DFT results

compound, symmetry, case, method, remark, ΔEf [eV]
BiYO2Te, I4mm, "Va_Bi^{0}, 25 atoms per supercell, pure elements as reference", DFT-LDA, -, 3.36
Ti3C2Si, P63/mmc, "neutral Ti vacancy (6-fold site), 48-atom cell, from the pure elements", r²SCAN, doubtful: it includes the strain energy of another functional's geometry, 7.50
Ti2AlN, Cmcm, "Va_Al^{0}, biaxially strained by -0.5% in the (10-10) plane (ordered-cell indices), supercell of 32 atoms, chemical potentials of the pure elements", PET-OMAD-S (machine-learned potential), -, 2.77
WMoSe3Te, P3m1, "Va_Se^{0} (site 6 of 6), 36 atoms per supercell, pure elements as reference", PBE+D3(BJ), -, 3.24
WTaS2Se2, P-6m2, "Li_i^{0}, 24 atoms per supercell, pure elements as reference", GGA-PBE, doubtful: it includes the strain energy of another functional's geometry, -1.14
epsilon-iron monosilicide, P213, "Si_Fe^{0}, iron-rich, 32 atoms/cell", GGA-PBEsol, -, 2.91
CuAu-ordered In0.5Ga0.5Sb, P-4m2, "Va_In^{0}, 32 atoms per supercell, pure elements as reference", PET-OMat-S (machine-learned potential), -, 1.87
ordered Sb2Se0.5Te2.5, P1, "Se_i^{0}, 30 atoms per supercell, pure elements as reference", PBE+D3(BJ), -, 1.41
γ-germanium nitride, -, "Va_Ge^{0} (4-fold site), germanium-rich, 28 atoms/cell", PBEsol+D3, doubtful: it includes the strain energy of another functional's geometry, 8.27
RbTmS2, R-3m, "Va_Tm^{0}, 28 atoms per supercell, pure elements as reference", MACE-MPA-0 (machine-learned potential), -, 9.10
EuGe2-type calcium disilicide, -, "Va_Ca^{0}, calcium-rich, 27 atoms/cell", GGA-PBEsol, -, 2.65
ordered Hg0.5Zn0.5Te, P3m1, "Hg_Te^{0} (next to 3 Hg and 1 Zn), 36 atoms per supercell, pure elements as reference", GGA-PBEsol, -, 1.38